TASK gives Si_db (back-bonded to two Si and one Ge) in the vicinity of the interface of a nitrided SiO₂ film on Si₀.₇₅Ge₀.₂₅(110) pseudomorphic to Si (located in Si₀.₇₅Ge₀.₂₅, interface 2 at a distance of 1.0 Å) (remark: one site in one model; one charge is only metastable; the same calculation in HSE06 failed its lab check on Si and SiC) a (+1/0) charge transition level above the VBM of Si₀.₇₅Ge₀.₂₅ of -0.40 eV.